Computed values

With HSE06, we obtain for a thin (110)-oriented layer of Nb₂Hf₃C₃N₂ (~9 Å thick, indexed on the ordered crystal's axes) a vacuum work function of 2.86 eV.
Calculations on the neutral point defect Scᵢ in monoclinic Hf₃ScTe₈ in C2/m (24-atom simulation cell, with respect to the elemental phases) with rev-vdW-DF2 yield a defect formation energy of -2.31 eV.
With HSE06, we obtain for the tetragonal Ag₂Au₄Ca (1 0 1) surface in I4/mmm (film 8.5 angstroms in thickness) a vacuum work function of 4.50 eV.
Calculations on the neutral point defect V_In (site 2 of 6) in monoclinic AlIn₃As₄ in Cm (48-atom simulation cell, with respect to the elemental phases) with N12 (remark: doubtful: it includes the strain energy of another functional's geometry) yield a defect formation energy of 3.30 eV.
With HSE06, we obtain for a sheet of HgPH3 in P21/m (2 layers) a calculated E_g^dir of 3.167 eV.
With PET-OMAD-S (machine-learned potential), we obtain for CaVGe3 in P63/mmc (remark: without LO-TO splitting) a highest Γ-point phonon frequency of 302 cm^-1.
Calculations on vanadium substituting for Mo in majindeite (Mo₃Mg₂O₈) (on 1 of 6 sublattice sites) with DSH yield a net spin magnetic moment per cell of 1 Bohr magnetons and a largest on-site spin moment of 1.436 Bohr magnetons.
Calculations on TiAg3Zn12 in P4/mmm with MS0 yield a density of states within about 0.4 eV of the Fermi energy of 0.314 states/eV per atom.
Calculations on triclinic V₃HfTa₄C₆ in P1 with SevenNet-l3i5 (machine-learned potential) yield an isotropic aggregate V_S of 2.948 km s⁻¹ and a Debye temperature from elastic constants of 430.0 K.
With GGA-PBEsol, we obtain for vanadium substituting for Si in low cristobalite (SiO₂) (on 1 of 8 sublattice sites) a substitution energy of 2.33 eV.
Calculations on the rhombohedral SnMgF₆ (11-20) surface in R-3 (film 13.3 angstroms in thickness) with HSE06 yield an ionisation energy of 11.16 eV.
Calculations on the neutral point defect V_Ca in tetragonal Cu₄Pd₂Ca₂P₅ in I4/mmm (26 atoms per supercell) with HSE06 yield a density of states within about 0.4 eV of the Fermi energy of 0.267 states/eV per atom.